Simulation summary

a-Ta2O5 with a surface OH coverage of 4.7 per nm², reaction O-H* + Mo(C6H6)2 → O-Mo(C6H6)(C6H6·H)*, A = 1.27 nm², P = 10 Pa
functional: transition-state theory on r2SCAN+rVV10
remark: this method missed its lab check on sticking probabilities; a lower path may exist; a structure isn't fully relaxed; one patch of a glass that a learned potential made; the product can fall back, so it assumes a further step that takes 1 s; the slab has a lower form
log10 of the site-normalized net reaction rate in s⁻¹ at 150 °C, with competing channels neglected: -1.9
log10 of the site-normalized net reaction rate in s⁻¹ at 250 °C, with competing channels neglected: -3.4
log10 of the site-normalized net reaction rate in s⁻¹ at 350 °C, with competing channels neglected: -5.1
log10 of the site-normalized net reaction rate in s⁻¹ at 450 °C, with competing channels neglected: -6.3

bare W(110), reaction [C5H14NSi]* + Hf(OiPr)4 → OiPr* + [C5H14NSi]Hf(OiPr)3* (Hf(OiPr)4 = tetraisopropoxohafnium) at a full inhibitor layer of (dimethylamino)trimethylsilane (bound by SiMe3(NMe2) → SiC5H14N* + ½ H2; 2.0 per nm²), 1.48 nm² cell, gas at 10 Pa
functional: transition-state theory on optB88-vdW//r2SCAN+rVV10
remark: not checked against measurements; the product can fall back, so it assumes a further step that takes 1 s; with estimated vibrations
log10 of the site-normalized net reaction rate in s⁻¹ at 150 °C, with competing channels neglected: -21.0
log10 of the site-normalized net reaction rate in s⁻¹ at 250 °C, with competing channels neglected: -18.3
log10 of the site-normalized net reaction rate in s⁻¹ at 350 °C, with competing channels neglected: -18.1

Si(100)-2×1:Cl, with a single Cl on every dimer atom, reaction aniline → NHPh* + H* (by N-H scission, opening one of the surface's Si-Si bonds), A = 1.18 nm², P = 10 Pa
functional: transition-state theory on rev-vdW-DF2//r2SCAN+rVV10
remark: this method missed its lab check on sticking probabilities; the product can fall back, so it assumes a further step that takes 1 s; with estimated vibrations
log10 of the site-normalized net reaction rate in s⁻¹ at 150 °C, with competing channels neglected: -16.5
log10 of the site-normalized net reaction rate in s⁻¹ at 250 °C, with competing channels neglected: -16.0
log10 of the site-normalized net reaction rate in s⁻¹ at 350 °C, with competing channels neglected: -15.7
log10 of the site-normalized net reaction rate in s⁻¹ at 450 °C, with competing channels neglected: -15.5

a-HfO2 with a surface OH coverage of 6.7 per nm², reaction [C4H9S]* + MoO2Cl2 → Cl* + [C4H9S]MoO2Cl at a full inhibitor layer of butanethiol (bound by BuSH + OH* → C4H9S* + H2O; 3.3 per nm²), less one molecule per cell,, A = 1.19 nm², P = 10 Pa
functional: transition-state theory on r2SCAN+rVV10
remark: not checked against measurements; from a constrained structure, not a true saddle; one patch of a glass that a learned potential made; the constraint may raise the top; with estimated vibrations
log10 of the site-normalized net reaction rate in s⁻¹ at 250 °C, with competing channels neglected: 4.1
log10 of the site-normalized net reaction rate in s⁻¹ at 400 °C, with competing channels neglected: 4.1
log10 of the site-normalized net reaction rate in s⁻¹ at 550 °C, with competing channels neglected: 3.8